| Crystal | Case | Functional | Remark | Distance between the attacked and leaving Ge atoms [angstrom] | r(Ge_attacked–S_molecule) [angstrom] | d(S_molecule–H_transferred) [angstrom] | Internuclear distance r from the migrating H to the leaving-group Ge [angstrom] |
|---|---|---|---|---|---|---|---|
| non-crystalline GeSe | reaction Ge-Ge + H2S → Ge-SH + H-Ge of one molecule with one Ge-Ge bond, at one 2.6 Å bond picked as typical, with the attacked Ge bonded to 3 Se and 1 Ge, and the leaving Ge to 2 Se and 1 Ge at angles of 94° and 103° to the bond, with the molecule beside it, before it reacts | r2SCAN+rVV10 | a learned potential made the glass; other bonds change too | 2.60 | 3.22 | 1.40 | 3.34 |